At the PBEsol + Landauer transport level, Al at the Σ3 (112) coherent twin (symmetric tilt about [1-10]) in bcc W (sitting substitutionally on W positions, solute excess counted as 1.36 solute atoms per nm²) (remark: the same calculation in r2SCAN missed its lab check on pure metals' clean boundaries; the functionals differ widely on the added resistance; may not be converged) shows an excess specific resistance relative to the clean boundary of 0.147 fΩ m², a resistance–area product (RA) of 1.11 fΩ m², a mean electron reflectance of 50.6 % and a Landauer conductance per unit cross-sectional area of 0.4555 ×10¹⁵ S/m².